{"compound": "CaPtF₆ (calcium hexafluoroplatinate(IV))", "space_group": "P3̄1c, #163", "method": "DFT (r2SCAN)", "electrons per atom (filled shells, Pt 5d)": 7.3, "band centre from the valence band top (filled shells, Pt 5d) [eV]": -3.14, "electrons per atom (filled shells, F 2p)": 5.6, "band centre from the valence band top (filled shells, F 2p) [eV]": -3.41}
{"compound": "Ca2PdPt3As4", "space_group": "P-4m2", "method": "DFT (r2SCAN)", "electrons per atom (filled shells, As 4p)": 3.7, "band centre from the Fermi level (filled shells, As 4p) [eV]": -4.23}
{"compound": "Ga₂Co₂Sr", "space_group": "I4/mmm, #139", "method": "DFT (r2SCAN)", "electrons per atom (filled shells, Co 3d)": 7.9, "band centre from the Fermi level (filled shells, Co 3d) [eV]": -1.76, "electrons per atom (filled shells, Ga 4s)": 1.4, "band centre from the Fermi level (filled shells, Ga 4s) [eV]": -6.44, "electrons per atom (filled shells, Ga 4p)": 2.6, "band centre from the Fermi level (filled shells, Ga 4p) [eV]": -2.26}
{"compound": "GaAlP₂O₈", "space_group": "C2, #5", "method": "DFT (r2SCAN)", "electrons per atom (filled shells, P 3p)": 1.0, "band centre from the valence band top (filled shells, P 3p) [eV]": -4.98, "electrons per atom (filled shells, O 2p)": 5.1, "band centre from the valence band top (filled shells, O 2p) [eV]": -2.56}
{"compound": "LaCuSe2", "space_group": "P21/c", "method": "r2SCAN+rVV10", "electrons per atom (filled shells, La 5d)": 1.8, "electrons per atom (filled shells, La 4f)": 0.2, "band centre from the valence band top (filled shells, La 4f) [eV]": -2.00, "electrons per atom (filled shells, Cu 3d)": 9.7, "band centre from the valence band top (filled shells, Cu 3d) [eV]": -2.33, "electrons per atom (filled shells, Se 4p)": 4.7}
{"compound": "Ca2CrRuO6", "space_group": "C2/m", "method": "r2SCAN+U", "electrons per atom (filled shells, Cr 3d)": 4.1, "band centre from the valence band top (filled shells, Cr 3d) [eV]": -2.70, "electrons per atom (filled shells, Ru 4d)": 5.6, "band centre from the valence band top (filled shells, Ru 4d) [eV]": -4.57, "electrons per atom (filled shells, O 2p)": 5.1, "band centre from the valence band top (filled shells, O 2p) [eV]": -3.38}
{"compound": "KYCu2P2", "space_group": "P-3m1", "method": "DFT (r2SCAN)", "electrons per atom (filled shells, K 3p)": 6.0, "band centre from the Fermi level (filled shells, K 3p) [eV]": -15.20, "electrons per atom (filled shells, Y 4d)": 2.1, "electrons per atom (filled shells, Cu 3d)": 9.7, "band centre from the Fermi level (filled shells, Cu 3d) [eV]": -3.55, "electrons per atom (filled shells, P 3p)": 4.3}
{"compound": "VZnMg₆O₈", "space_group": "P4/mmm, #123", "method": "r2SCAN+U", "electrons per atom (filled shells, Zn 3d)": 9.9, "band centre from the valence band top (filled shells, Zn 3d) [eV]": -7.22, "electrons per atom (filled shells, V 3d)": 3.6, "band centre from the valence band top (filled shells, V 3d) [eV]": -1.31, "electrons per atom (filled shells, O 2p)": 5.5, "band centre from the valence band top (filled shells, O 2p) [eV]": -5.29}
{"compound": "Zr3GeTe3", "space_group": "I4132", "method": "r2SCAN+rVV10", "electrons per atom (filled shells, Zr 4d)": 3.0, "band centre from the Fermi level (filled shells, Zr 4d) [eV]": -2.73, "electrons per atom (filled shells, Ge 4s)": 1.3, "band centre from the Fermi level (filled shells, Ge 4s) [eV]": -9.12, "electrons per atom (filled shells, Ge 4p)": 3.1, "band centre from the Fermi level (filled shells, Ge 4p) [eV]": -2.85}
{"compound": "Rh₂CrO₆", "space_group": "P3̄1m, #162", "method": "DFT (r2SCAN)", "electrons per atom (filled shells, Cr 3d)": 4.0, "band centre from the Fermi level (filled shells, Cr 3d) [eV]": -3.25, "electrons per atom (filled shells, Rh 4d)": 7.0, "band centre from the Fermi level (filled shells, Rh 4d) [eV]": -3.74, "electrons per atom (filled shells, O 2p)": 4.8, "band centre from the Fermi level (filled shells, O 2p) [eV]": -4.45}
{"compound": "SrMgAu4Al2", "space_group": "R-3m", "method": "DFT (r2SCAN)", "electrons per atom (filled shells, Au 5d)": 9.7, "band centre from the Fermi level (filled shells, Au 5d) [eV]": -5.21, "electrons per atom (filled shells, Al 3p)": 2.7, "band centre from the Fermi level (filled shells, Al 3p) [eV]": -3.55}
{"compound": "RbBi(SCN)4", "space_group": "P21212", "method": "DFT (r2SCAN)", "electrons per atom (filled shells, Rb 4p)": 6.0, "band centre from the valence band top (filled shells, Rb 4p) [eV]": -9.37, "electrons per atom (filled shells, Bi 6s)": 1.9, "band centre from the valence band top (filled shells, Bi 6s) [eV]": -9.21, "electrons per atom (filled shells, Bi 6p)": 1.6, "band centre from the valence band top (filled shells, Bi 6p) [eV]": -4.53}
{"compound": "C₁₅H₁₁BF₂N₂", "space_group": "C2/c, #15", "method": "r2SCAN+rVV10", "electrons per atom (filled shells, C 2p)": 2.8, "band centre from the valence band top (filled shells, C 2p) [eV]": -4.82, "electrons per atom (filled shells, H 1s)": 0.7, "band centre from the valence band top (filled shells, H 1s) [eV]": -6.24, "electrons per atom (filled shells, B 2p)": 1.1, "band centre from the valence band top (filled shells, B 2p) [eV]": -6.79}
{"compound": "CuPtFe", "space_group": "P2₁/m, #11", "method": "DFT (r2SCAN)", "electrons per atom (filled shells, Fe 3d)": 6.6, "band centre from the Fermi level (filled shells, Fe 3d) [eV]": -3.28, "electrons per atom (filled shells, Pt 5d)": 9.1, "band centre from the Fermi level (filled shells, Pt 5d) [eV]": -3.76, "electrons per atom (filled shells, Cu 3d)": 9.7, "band centre from the Fermi level (filled shells, Cu 3d) [eV]": -2.86}
{"compound": "Ge₇Si₉", "space_group": "Pm, #6", "method": "DFT (r2SCAN)", "electrons per atom (filled shells, Ge 4s)": 1.3, "band centre from the valence band top (filled shells, Ge 4s) [eV]": -9.35, "electrons per atom (filled shells, Ge 4p)": 2.8, "band centre from the valence band top (filled shells, Ge 4p) [eV]": -3.68, "electrons per atom (filled shells, Si 3p)": 2.7, "band centre from the valence band top (filled shells, Si 3p) [eV]": -3.88}
{"compound": "Ta5NbW4", "space_group": "P4/mmm", "method": "DFT (r2SCAN)", "electrons per atom (filled shells, Ta 5d)": 4.0, "band centre from the Fermi level (filled shells, Ta 5d) [eV]": -2.04, "electrons per atom (filled shells, Nb 4d)": 4.3, "band centre from the Fermi level (filled shells, Nb 4d) [eV]": -1.70, "electrons per atom (filled shells, W 5d)": 5.0, "band centre from the Fermi level (filled shells, W 5d) [eV]": -2.03}
{"compound": "Ti₈C₃N₂", "space_group": "C2/m, #12", "method": "DFT (r2SCAN)", "electrons per atom (filled shells, Ti 3d)": 2.7, "band centre from the Fermi level (filled shells, Ti 3d) [eV]": -2.53, "electrons per atom (filled shells, C 2p)": 3.4, "band centre from the Fermi level (filled shells, C 2p) [eV]": -3.67, "electrons per atom (filled shells, N 2p)": 4.2, "band centre from the Fermi level (filled shells, N 2p) [eV]": -5.26}
{"compound": "Ba2DyCu4O8", "space_group": "Cmmm", "method": "DFT (r2SCAN)", "electrons per atom (filled shells, Ba 5p)": 5.9, "band centre from the Fermi level (filled shells, Ba 5p) [eV]": -11.38, "electrons per atom (filled shells, Dy 5d)": 1.2, "band centre from the Fermi level (filled shells, Dy 5d) [eV]": -3.81, "electrons per atom (filled shells, Cu 3d)": 9.2, "band centre from the Fermi level (filled shells, Cu 3d) [eV]": -2.86}
{"compound": "InSc₃O", "space_group": "Pm3̄m, #221", "method": "DFT (r2SCAN)", "electrons per atom (filled shells, O 2p)": 4.9, "band centre from the Fermi level (filled shells, O 2p) [eV]": -7.09}
{"compound": "PdNiCuSe₄", "space_group": "Imma, #74", "method": "DFT (r2SCAN)", "electrons per atom (filled shells, Cu 3d)": 9.6, "band centre from the Fermi level (filled shells, Cu 3d) [eV]": -2.69, "electrons per atom (filled shells, Ni 3d)": 8.6, "band centre from the Fermi level (filled shells, Ni 3d) [eV]": -2.72, "electrons per atom (filled shells, Pd 4d)": 8.7, "band centre from the Fermi level (filled shells, Pd 4d) [eV]": -4.09}
{"compound": "YbSiF₇", "space_group": "P2₁, #4", "method": "DFT (r2SCAN)", "electrons per atom (filled shells, Yb 5d)": 0.9, "band centre from the valence band top (filled shells, Yb 5d) [eV]": -3.83, "electrons per atom (filled shells, Yb 4f)": 13, "band centre from the valence band top (filled shells, Yb 4f) [eV]": -1.06, "electrons per atom (filled shells, Si 3p)": 0.6, "band centre from the valence band top (filled shells, Si 3p) [eV]": -5.68}
{"compound": "TbCuSO₇H₃", "space_group": "Pnma, #62", "method": "r2SCAN+U", "electrons per atom (filled shells, S 3p)": 1.2, "band centre from the valence band top (filled shells, S 3p) [eV]": -6.66, "electrons per atom (filled shells, O 2p)": 5.0, "band centre from the valence band top (filled shells, O 2p) [eV]": -3.48}
{"compound": "CrFe4Rh5", "space_group": "P4/mmm", "method": "DFT (r2SCAN)", "electrons per atom (filled shells, Cr 3d)": 4.9, "band centre from the Fermi level (filled shells, Cr 3d) [eV]": -2.02, "electrons per atom (filled shells, Fe 3d)": 6.4, "band centre from the Fermi level (filled shells, Fe 3d) [eV]": -4.13, "electrons per atom (filled shells, Rh 4d)": 8.4, "band centre from the Fermi level (filled shells, Rh 4d) [eV]": -3.26}
{"compound": "Ga₂Cu₃Ni₄", "space_group": "P3̄m1, #164", "method": "DFT (r2SCAN)", "electrons per atom (filled shells, Ga 4p)": 2.7, "band centre from the Fermi level (filled shells, Ga 4p) [eV]": -4.24}
{"compound": "Y3RhIr2InSn2", "space_group": "Amm2", "method": "DFT (r2SCAN)", "electrons per atom (filled shells, Y 4d)": 2.1, "band centre from the Fermi level (filled shells, Y 4d) [eV]": -2.56, "electrons per atom (filled shells, Rh 4d)": 8.5, "band centre from the Fermi level (filled shells, Rh 4d) [eV]": -2.44, "electrons per atom (filled shells, Ir 5d)": 8.2, "band centre from the Fermi level (filled shells, Ir 5d) [eV]": -2.36}
{"compound": "Rh₂PbK₂O₆", "space_group": "C2/m, #12", "method": "DFT (r2SCAN)", "electrons per atom (filled shells, K 3p)": 5.9, "band centre from the valence band top (filled shells, K 3p) [eV]": -13.46, "electrons per atom (filled shells, Pb 6s)": 1.2, "band centre from the valence band top (filled shells, Pb 6s) [eV]": -6.93, "electrons per atom (filled shells, Pb 6p)": 0.9, "band centre from the valence band top (filled shells, Pb 6p) [eV]": -4.77}
{"compound": "BiZnBa₂As", "space_group": "Cmc2₁, #36", "method": "r2SCAN+rVV10", "electrons per atom (filled shells, Ba 5p)": 6.0, "band centre from the Fermi level (filled shells, Ba 5p) [eV]": -13.76, "electrons per atom (filled shells, Zn 3d)": 10, "band centre from the Fermi level (filled shells, Zn 3d) [eV]": -7.47, "electrons per atom (filled shells, Bi 6s)": 1.8, "band centre from the Fermi level (filled shells, Bi 6s) [eV]": -10.24}
{"compound": "KLiMn(CO3)(PO4)", "space_group": "P21", "method": "r2SCAN+U", "electrons per atom (filled shells, P 3p)": 1.0, "band centre from the valence band top (filled shells, P 3p) [eV]": -5.30, "electrons per atom (filled shells, O 2p)": 5.0, "band centre from the valence band top (filled shells, O 2p) [eV]": -3.13}
{"compound": "OsGd₄Br₄", "space_group": "C2/c, #15", "method": "r2SCAN+rVV10", "electrons per atom (filled shells, Br 4p)": 5.3, "band centre from the valence band top (filled shells, Br 4p) [eV]": -5.69}
{"compound": "Ga₂Pd₂Ca", "space_group": "P4/nmm, #129", "method": "DFT (r2SCAN)", "electrons per atom (filled shells, Pd 4d)": 9.3, "band centre from the Fermi level (filled shells, Pd 4d) [eV]": -3.57, "electrons per atom (filled shells, Ga 4s)": 1.3, "band centre from the Fermi level (filled shells, Ga 4s) [eV]": -6.55, "electrons per atom (filled shells, Ga 4p)": 2.3, "band centre from the Fermi level (filled shells, Ga 4p) [eV]": -2.95}
{"compound": "TlSbO₂", "space_group": "C2/c, #15", "method": "r2SCAN+rVV10", "electrons per atom (filled shells, Sb 5p)": 1.6, "band centre from the valence band top (filled shells, Sb 5p) [eV]": -4.00, "electrons per atom (filled shells, O 2p)": 5.0, "band centre from the valence band top (filled shells, O 2p) [eV]": -3.65}
{"compound": "SrPb2US6", "space_group": "R3", "method": "r2SCAN+rVV10", "electrons per atom (filled shells, S 3p)": 4.6, "band centre from the valence band top (filled shells, S 3p) [eV]": -1.74}